First-principles data

| Compound | Symmetry | Theory | Remark | Calculated bandgap [eV] | measured |
|---|---|---|---|---|---|
| FeIn₃₁O₄₈ | R-3, no. 148 | DFT-r2SCAN | - | 1.20 | - |
| ordered Ba₀.₇₅Sr₀.₂₅Cu₂Te₂ | Pm, no. 6 | HSE06 with spin-orbit coupling | - | 1.19 | - |
| Nd₂O₄Zn | P4₂/ncm, no. 138 | DFT-HSE06 | 4f levels left out | 2.97 | - |
| Ga2SbAs | Pmc21 | DFT-HSE06 | - | 0.64 | GaAs0.5Sb0.5 (alloy, F-43m): band gap = 0.81 eV |
| GaNi₂ReTi₂ | P-3m1, no. 164 | DFT-PBEsol | - | 0.00 | - |
| MgZrN2 | I41/amd | an optimally tuned hybrid with spin-orbit coupling | - | 1.50 | - |
| AlBi₂O₁₂Sr₄Y | P-1, no. 2 | DFT-HSE06 | - | 3.00 | - |
| CuGaIrTa | F-43m, no. 216 | DFT-r2SCAN | - | 0.55 | - |
| Gd3MgAlSi3O10N2 | I41/a | DFT-HSE06 | - | 3.96 | - |
| Au₂O₇Sr₂ | Imma, no. 74 | DFT-r2SCAN | - | 0.00 | - |
| Ba14PbBi6In6UO42 | R-3 | r²SCANh | - | 0.71 | - |
| MoSn15Ge16Si31As | P1 | DFT-HSE06 | - | 0.59 | - |
| Bi₂Cs₂InZn | P3m1, no. 156 | r²SCAN+rVV10 | - | 0.00 | - |
| MgO₆Sn₂Sr | R3, no. 146 | DFT-HSE06 | - | 3.68 | - |
| Bi8Al2CrSi9O36 | Pm | G0W0 with spin-orbit coupling | - | 4.03 | - |
| CdMg₂Se₃ | Cc, no. 9 | DFT-HSE06 | - | 2.89 | - |